Within rigid-ion Morse (force field), orthorhombic titanium orthosilicate (#26) (remark: without LO-TO splitting) is found to have a highest zone-center phonon frequency of 1064 cm⁻¹.